{"compound": "(010)-oriented TmTe5 surface", "space_group": "#63", "method": "r2SCAN+rVV10", "workfunction [eV]": 5.3}
{"compound": "Co2AlB2", "space_group": "Cmmm", "system": "(041) surface", "method": "r2SCAN", "workfunction [eV]": 4.9}